Simulation summary

Q: What does PBEsol on HSE06 geometries give for platinum on the aluminum site in corundum (aluminum(III) oxide) (charge 0, spin 1/2, about C1 symmetry, nucleus: O with 4 Al at 1.82 to 2.01 Å, 4.26 Å from the atom with the most spin) (remark: the sign means little, as η is near 1)?
A: The nuclear quadrupole coupling constant of ¹⁷O is 2.01 MHz.

Task: estimate the r2SCAN on HSE06 geometries result for a pair made of hafnium on the zirconium site and the oxygen self-interstitial in monoclinic zirconium(IV) oxide (space group P21/c) (charge +1, spin 1/2, about C1 symmetry, nucleus: O with 1 Hf at 2.05 Å, 2 Zr at 2.09 to 2.15 Å and 1 O at 2.32 Å, 2.32 Å from the atom with the most spin) (remark: this charge is never the stable one).
Answer: nuclear quadrupole coupling constant of ¹⁷O 1.12 MHz and spin-up minus spin-down electron count in the atom's Voronoi cell 0.105 electrons

Task: estimate the r2SCAN on HSE06 geometries result for a pair made of carbon on the oxygen site and tantalum on the hafnium site in monoclinic hafnium(IV) oxide (charge -2, spin 1/2, on the O site with 4 Hf at a mean 2.20 Å, about C1 symmetry, nucleus: O with 2 Hf at 2.03 to 2.11 Å and 1 Ta at 2.08 Å, 2.08 Å from the atom with the most spin).
Answer: nuclear quadrupole coupling constant of ¹⁷O -1.54 MHz and spin-up minus spin-down electron count in the atom's Voronoi cell 0.040 electrons

Task: estimate the r2SCAN on HSE06 geometries result for Pt on Hf's site in HfZrO4 (space group Pc) (polar orthorhombic phase, Hf and Zr in alternate (001) planes, charge -1, spin 1/2, about C1 symmetry, nucleus: O with 2 Zr at 1.99 to 2.09 Å and 1 Pt at 2.20 Å, 2.2 Å from the atom with the most spin).
Answer: nuclear quadrupole coupling constant of ¹⁷O -4.09 MHz and spin-up minus spin-down electron count in the atom's Voronoi cell 0.200 electrons